| Formula | Space group | System | Functional | Total energy per atom referenced to zero strain [meV per atom] | Mean in-plane stress σ$_∥$ (positive = tensile) [GPa] |
|---|---|---|---|---|---|
| alpha-trisilicon tetranitride | P31c | under biaxial strain of +4.5% in the (11$\bar{2}$0) plane | r2SCAN meta-GGA | 62.37 | 20.41 |